{"compound": "KMg4PAs2", "space_group": "P4/mmm", "method": "PBEsol", "lowest Γ-point phonon frequency excluding acoustic modes (imaginary reported as negative) [cm^-1]": 47.81}
{"compound": "PdCoSn6", "space_group": "R-3", "method": "MACE-MPA-0 (machine-learned potential)", "lowest Γ-point phonon frequency excluding acoustic modes (imaginary reported as negative) [cm^-1]": 10.56}
{"compound": "SrCd4Mg", "space_group": "P4/mmm", "method": "MACE-MPA-0 (machine-learned potential)", "lowest Γ-point phonon frequency excluding acoustic modes (imaginary reported as negative) [cm^-1]": 46.02}
{"compound": "Y2AlSi", "space_group": "Amm2", "method": "PBEsol", "lowest Γ-point phonon frequency excluding acoustic modes (imaginary reported as negative) [cm^-1]": 133.3}
{"compound": "ZrSi3C4", "space_group": "Amm2", "method": "GFN1-xTB (tight binding)", "lowest Γ-point phonon frequency excluding acoustic modes (imaginary reported as negative) [cm^-1]": 115.4}
{"compound": "Be3PbS4", "space_group": "P-43m", "method": "HSE06", "lowest Γ-point phonon frequency excluding acoustic modes (imaginary reported as negative) [cm^-1]": 95.67}
{"compound": "Mo4IrPt2Ni", "space_group": "Amm2", "method": "MACE-MPA-0 (machine-learned potential)", "lowest Γ-point phonon frequency excluding acoustic modes (imaginary reported as negative) [cm^-1]": 67.33}
{"compound": "K2FeSe2O6", "space_group": "R-3m", "method": "MACE-MPA-0 (machine-learned potential)", "lowest Γ-point phonon frequency excluding acoustic modes (imaginary reported as negative) [cm^-1]": -38.76}
{"compound": "YSc4InN6", "space_group": "P2/m", "method": "PET-MAD-S 1.6 (machine-learned potential)", "lowest Γ-point phonon frequency excluding acoustic modes (imaginary reported as negative) [cm^-1]": 121.7}
{"compound": "AgFe2SbTe4", "space_group": "I-42m", "method": "SevenNet-l3i5 (machine-learned potential)", "remark": "not the ground state; doubtful: it relaxed to a cell whose proportions differ from the given one's by over 8%", "lowest Γ-point phonon frequency excluding acoustic modes (imaginary reported as negative) [cm^-1]": 29.95}
{"compound": "Fr3KBr4", "space_group": "Cmmm", "method": "PBEsol", "lowest Γ-point phonon frequency excluding acoustic modes (imaginary reported as negative) [cm^-1]": 20.03}
{"compound": "C14H9I", "space_group": "Pnma", "method": "rVV10", "lowest Γ-point phonon frequency excluding acoustic modes (imaginary reported as negative) [cm^-1]": 19.32}
{"compound": "Sc6CN2", "space_group": "C2/m", "method": "PBEsol", "lowest Γ-point phonon frequency excluding acoustic modes (imaginary reported as negative) [cm^-1]": 173.8}
{"compound": "hcp Ru", "space_group": "P6_3/mmc", "system": "+0.8% (0001) biaxial strain", "method": "r2SCAN", "lowest Γ-point phonon frequency excluding acoustic modes (imaginary reported as negative) [cm^-1]": 198.5}
{"compound": "L10 FeNi", "space_group": "P4/mmm", "system": "at a pressure of 2 GPa", "method": "r2SCAN", "lowest Γ-point phonon frequency excluding acoustic modes (imaginary reported as negative) [cm^-1]": 213.5}
{"compound": "Ag3CuAl4", "space_group": "Pmmm", "method": "PET-OMat-S (machine-learned potential)", "lowest Γ-point phonon frequency excluding acoustic modes (imaginary reported as negative) [cm^-1]": 45.79}
{"compound": "RbVN2", "space_group": "Fd-3m", "method": "PET-MAD-S 1.6 (machine-learned potential)", "lowest Γ-point phonon frequency excluding acoustic modes (imaginary reported as negative) [cm^-1]": -129.5}
{"compound": "MgTi2C", "space_group": "R3m", "method": "HSE06", "lowest Γ-point phonon frequency excluding acoustic modes (imaginary reported as negative) [cm^-1]": 114.5}
{"compound": "CrVAl", "space_group": "I4mm", "method": "MACE-MPA-0 (machine-learned potential)", "lowest Γ-point phonon frequency excluding acoustic modes (imaginary reported as negative) [cm^-1]": 190.8}
{"compound": "Fe6Pt5Ni", "space_group": "Immm", "method": "SevenNet-0 (machine-learned potential)", "lowest Γ-point phonon frequency excluding acoustic modes (imaginary reported as negative) [cm^-1]": 14.78}
{"compound": "Cd5Zn2S6Se", "space_group": "R3m", "method": "PET-OMAD-S (machine-learned potential)", "lowest Γ-point phonon frequency excluding acoustic modes (imaginary reported as negative) [cm^-1]": 23.39}
{"compound": "B3Al3As2Sb4", "space_group": "P3m1", "method": "PET-OMAD-S (machine-learned potential)", "lowest Γ-point phonon frequency excluding acoustic modes (imaginary reported as negative) [cm^-1]": 34.28}
{"compound": "ZrPt2Cu", "space_group": "I4/mmm", "method": "SevenNet-0 (machine-learned potential)", "lowest Γ-point phonon frequency excluding acoustic modes (imaginary reported as negative) [cm^-1]": 85.55}
{"compound": "K2YAsO4", "space_group": "P2/m", "method": "MACE-MPA-0 (machine-learned potential)", "lowest Γ-point phonon frequency excluding acoustic modes (imaginary reported as negative) [cm^-1]": -262.7}
{"compound": "AuPF6", "space_group": "F-43m", "method": "SevenNet-0 (machine-learned potential)", "lowest Γ-point phonon frequency excluding acoustic modes (imaginary reported as negative) [cm^-1]": -82.77}
{"compound": "ZrMoSiC3", "space_group": "P3m1", "method": "PET-OMat-S (machine-learned potential)", "lowest Γ-point phonon frequency excluding acoustic modes (imaginary reported as negative) [cm^-1]": 48.63}
{"compound": "Au6In5", "space_group": "C2/m", "method": "MACE-MPA-0 (machine-learned potential)", "lowest Γ-point phonon frequency excluding acoustic modes (imaginary reported as negative) [cm^-1]": -38.46}
{"compound": "RbKNaAs", "space_group": "P6_3mc", "method": "LDA", "lowest Γ-point phonon frequency excluding acoustic modes (imaginary reported as negative) [cm^-1]": 45.73}
{"compound": "MoGaO2", "space_group": "R-3m", "method": "PET-MAD-S 1.6 (machine-learned potential)", "lowest Γ-point phonon frequency excluding acoustic modes (imaginary reported as negative) [cm^-1]": 118.0}
{"compound": "ZrMnGe", "space_group": "I4/mmm", "method": "MACE-MPA-0 (machine-learned potential)", "lowest Γ-point phonon frequency excluding acoustic modes (imaginary reported as negative) [cm^-1]": 103.8}
{"compound": "LuBiC3N6", "space_group": "R3", "method": "MACE-MPA-0 (machine-learned potential)", "lowest Γ-point phonon frequency excluding acoustic modes (imaginary reported as negative) [cm^-1]": 78.97}
{"compound": "SrPbCl6", "space_group": "R-3m", "method": "rVV10", "lowest Γ-point phonon frequency excluding acoustic modes (imaginary reported as negative) [cm^-1]": -46.54}